Computed values

Within r2SCAN, Al2Mo in Pmmn, No. 59 (on the lattice of TiAl2) is found to have an average nearest-neighbor distance of 2.752 angstrom and an average distance from the Mo site to its 12 nearest neighbors of 2.843 angstrom.
RbCsAuBi in Ama2 was studied in r2SCAN+D3(BJ)-ATM, where its electron effective mass equals 0.23 mₑ.
K3InBr4 in I4/mmm (+3.6% biaxial strain in the (001) plane) was studied in r2SCAN, where its volume per atom equals 38.4 Å3/atom.
Within WC, ordered Mg0.5Hg0.5Te in P3m1, No. 156 is found to have a ΘD (elastic) of 149.2 K.